According to r2SCAN (VASP, free layers: 2, k points: 12, layers: 4, spin orbit: False), the O/Pt(1 ML)/Pd/Pt(111) system subjected to +2% strain has a O adsorption energy at 1/4 ML of -1.47 eV, a O adsorption energy from 1/4 to 1/2 ML of -0.882 eV, a change in work function at 1/4 ML of 0.07 eV and a upright O vibration at 1/4 ML of 419 cm⁻¹.
At the BEEF-vdW (Quantum ESPRESSO) level, O/Re(0001) (ε = +1.5%) shows a O adsorption energy at 1/4 ML of -3.67 eV, a O adsorption energy from 1/4 to 1/2 ML of -3.61 eV, a change in work function at 1/4 ML of 0.16 eV and a upright O vibration at 1/4 ML of 503 cm⁻¹.
According to HSE06 (our DFT code), oxygen on Ir(111) at +3.5% strain has a O adsorption energy at 1/4 ML of -1.68 eV and a change in work function at 1/4 ML of 0.08 eV.